Calculated properties

According to HSE06, Cu3PS4 in Pmn21 has an energy of formation of -0.40 eV per atom. At the r2SCAN level, LiGaS2 in No. 33 shows an electronic permittivity of 4.54, a lowest optical vibration at Γ of 79 cm⁻¹, a highest vibration at Γ, with the longitudinal shift of 443 cm⁻¹ and a mean frequency of the polar vibrations of 270 cm⁻¹. At the HSE06+D3 level, PbBiO2I in No. 107 shows a net moment of 0.00 μB per atom. At the PBEsol, with the gap widened to HSE06's level, YGaN2 in Pmc21 shows an electronic permittivity with the gap widened to HSE06's of 5.9 and a static permittivity with the gap widened to HSE06's of 13.6. According to r²SCAN+rVV10, InSbTe3 (0 0 1) in No. 10 has a work function of 5.24 eV. According to r2SCAN, the (210) surface of MgHg3Te4 in P-43m has a surface energy of 0.20 J/m². At the r2SCAN level, ScGaN2 in No. 26 shows a density of 4.63 g/cm³, an energy above competing phases of 200 meV/atom and a cohesive energy of 5.33 eV/atom. At the r2SCAN level, TiNb3O6 in No. 148 shows a lattice thermal conductivity along a at 300 K by the Boltzmann equation in r2SCAN of 10.96 W/(m K), a lattice thermal conductivity along b at 300 K by the Boltzmann equation in r2SCAN of 10.96 W/(m K), a lattice thermal conductivity along c at 300 K by the Boltzmann equation in r2SCAN of 13.00 W/(m K), a free path beyond which half of the heat is carried at 300 K by the Boltzmann equation in r2SCAN of 103.5 nm, a mean lattice thermal conductivity with one isotope of each element at 300 K by the Boltzmann equation in r2SCAN of 11.66 W/(m K) and a share of the heat-carrying phonons' scattering that is by four-phonon collisions at 300 K by the Boltzmann equation in r2SCAN of 2.7 %. According to r2SCAN, Gd2AsO5 (1 2 1) in No. 85 has a surface energy of 0.85 J/m². At the HSE06 level, Ba5Bi2O2 in C2/m (remark: without spin-orbit coupling) shows a calculated band gap of 0.22 eV. At the r2SCAN level, MnPtO4 in I41md shows an energy of formation of -1.30 eV per atom. At the r2SCAN level, Ga2Ti5N3 in No. 166 shows a bulk modulus of 185 GPa.